Computed values

TiMoB (space group Cmcm) / r²SCAN / 3d orbital population per Ti atom (occupied states): 2.8 / EF-referenced center of mass of the occupied Ti 3d partial DOS: -2.07 eV / 4d orbital population per Mo atom (occupied states): 5.2 / EF-referenced center of mass of the occupied Mo 4d partial DOS: -2.24 eV / 2p orbital population per B atom (occupied states): 2.6 / EF-referenced center of mass of the occupied B 2p partial DOS: -3.68 eV
CsCaInO3 (space group Cmcm) / r²SCAN / 2p orbital population per O atom (occupied states): 5.2 / centroid of the occupied O 2p PDOS (E_VBM = 0): -1.52 eV
RbCuMn2Cl8 (space group P-3) / r²SCAN+U+rVV10 / 4p orbital population per Rb atom (occupied states): 6.0 / centroid of the occupied Rb 4p PDOS (E_VBM = 0): -8.96 eV / 3d orbital population per Cu atom (occupied states): 9.2 / centroid of the occupied Cu 3d PDOS (E_VBM = 0): -3.32 eV / 3d orbital population per Mn atom (occupied states): 5.2 / centroid of the occupied Mn 3d PDOS (E_VBM = 0): -2.88 eV
InSnF3 (space group Cmc21) / r²SCAN+rVV10 / 5s orbital population per In atom (occupied states): 1.6 / centroid of the occupied In 5s PDOS (E_VBM = 0): -1.74 eV / 5p orbital population per In atom (occupied states): 0.7 / centroid of the occupied In 5p PDOS (E_VBM = 0): -3.14 eV / 5s orbital population per Sn atom (occupied states): 1.7 / centroid of the occupied Sn 5s PDOS (E_VBM = 0): -4.21 eV
Ir2FeGa (space group I4/mmm) / r²SCAN / 5d orbital population per Ir atom (occupied states): 8.1 / EF-referenced center of mass of the occupied Ir 5d partial DOS: -3.68 eV / 3d orbital population per Fe atom (occupied states): 6.4 / EF-referenced center of mass of the occupied Fe 3d partial DOS: -4.43 eV / 4s orbital population per Ga atom (occupied states): 1.2 / EF-referenced center of mass of the occupied Ga 4s partial DOS: -8.58 eV
RuAgP (space group P4/nmm) / r²SCAN / 4d orbital population per Ru atom (occupied states): 7.5 / EF-referenced center of mass of the occupied Ru 4d partial DOS: -2.89 eV / 4d orbital population per Ag atom (occupied states): 9.8 / EF-referenced center of mass of the occupied Ag 4d partial DOS: -4.83 eV / 3p orbital population per P atom (occupied states): 3.5 / EF-referenced center of mass of the occupied P 3p partial DOS: -4.92 eV
Fe7(P6TeO24)(PO4)6 (space group P1) / r²SCAN+U / 3d orbital population per Fe atom (occupied states): 5.6 / centroid of the occupied Fe 3d PDOS (E_VBM = 0): -5.68 eV / 3p orbital population per P atom (occupied states): 1.0 / centroid of the occupied P 3p PDOS (E_VBM = 0): -4.96 eV / 5s orbital population per Te atom (occupied states): 0.7 / centroid of the occupied Te 5s PDOS (E_VBM = 0): -12.07 eV
NaLi3Pa2Se6 (space group C2/m) / r²SCAN / 6d orbital population per Pa atom (occupied states): 2.4 / 5f orbital population per Pa atom (occupied states): 1.8 / centroid of the occupied Pa 5f PDOS (E_VBM = 0): -1.02 eV / 4p orbital population per Se atom (occupied states): 4.7 / centroid of the occupied Se 4p PDOS (E_VBM = 0): -2.97 eV
Ca2AcSbO6 (space group Pc) / r²SCAN / 6d orbital population per Ac atom (occupied states): 1.1 / centroid of the occupied Ac 6d PDOS (E_VBM = 0): -2.04 eV / 5f orbital population per Ac atom (occupied states): 0.4 / centroid of the occupied Ac 5f PDOS (E_VBM = 0): -1.68 eV / 5s orbital population per Sb atom (occupied states): 0.7 / centroid of the occupied Sb 5s PDOS (E_VBM = 0): -6.96 eV
Fe5Co (space group P4/mmm) / r²SCAN / 3d orbital population per Fe atom (occupied states): 6.8 / EF-referenced center of mass of the occupied Fe 3d partial DOS: -2.48 eV / 3d orbital population per Co atom (occupied states): 7.8 / EF-referenced center of mass of the occupied Co 3d partial DOS: -2.58 eV
Hf2VNi2Pd2As4 (space group Pm) / r²SCAN / 4d orbital population per Pd atom (occupied states): 9.2 / EF-referenced center of mass of the occupied Pd 4d partial DOS: -3.73 eV / 4s orbital population per As atom (occupied states): 1.6 / EF-referenced center of mass of the occupied As 4s partial DOS: -12.10 eV / 4p orbital population per As atom (occupied states): 3.8 / EF-referenced center of mass of the occupied As 4p partial DOS: -4.29 eV
C6H11NO (space group C2/c) / r²SCAN+rVV10 / 2p orbital population per C atom (occupied states): 2.9 / centroid of the occupied C 2p PDOS (E_VBM = 0): -4.43 eV / 1s orbital population per H atom (occupied states): 0.7 / centroid of the occupied H 1s PDOS (E_VBM = 0): -4.68 eV / 2p orbital population per O atom (occupied states): 4.7 / centroid of the occupied O 2p PDOS (E_VBM = 0): -2.57 eV
CoRuGa2 (space group P4/mmm) / r²SCAN / 3d orbital population per Co atom (occupied states): 8.0 / EF-referenced center of mass of the occupied Co 3d partial DOS: -1.50 eV / 4d orbital population per Ru atom (occupied states): 7.6 / EF-referenced center of mass of the occupied Ru 4d partial DOS: -2.41 eV / 4s orbital population per Ga atom (occupied states): 1.0 / EF-referenced center of mass of the occupied Ga 4s partial DOS: -7.65 eV
TlNb2PS10 (space group Pc) / r²SCAN+rVV10 / 6s orbital population per Tl atom (occupied states): 2.0 / centroid of the occupied Tl 6s PDOS (E_VBM = 0): -4.76 eV / 6p orbital population per Tl atom (occupied states): 0.8 / 4d orbital population per Nb atom (occupied states): 4.0 / 3p orbital population per P atom (occupied states): 2.8 / 3p orbital population per S atom (occupied states): 4.3
Y6AgAu5 (space group Cmmm) / r²SCAN / 4d orbital population per Y atom (occupied states): 2.1 / EF-referenced center of mass of the occupied Y 4d partial DOS: -2.50 eV / 4d orbital population per Ag atom (occupied states): 9.7 / EF-referenced center of mass of the occupied Ag 4d partial DOS: -5.26 eV / 5d orbital population per Au atom (occupied states): 9.6 / EF-referenced center of mass of the occupied Au 5d partial DOS: -5.05 eV
C26H32N2O2 (space group P1) / r²SCAN+rVV10 / 2p orbital population per C atom (occupied states): 2.8 / centroid of the occupied C 2p PDOS (E_VBM = 0): -5.02 eV / 1s orbital population per H atom (occupied states): 0.7 / centroid of the occupied H 1s PDOS (E_VBM = 0): -5.33 eV / 2p orbital population per O atom (occupied states): 4.2 / centroid of the occupied O 2p PDOS (E_VBM = 0): -4.75 eV